Computed values

Within r²SCAN+U, Cu2AuF6 (No. 15) is found to have a field gradient Vzz (Cu) of -16.6 ×10²¹ V/m², a field gradient's asymmetry (Cu) of 0.04, a quadrupole coupling size (Cu) of 88.3 MHz and a highest NQR line (Cu) of 44.2 MHz.